We ran HSE12s on a neutral Ga-site vacancy in GaAgSc2 (space group #123) (32-atom cell) and found that its density of states within about 0.4 eV of the Fermi energy is 0.540 states/eV per atom.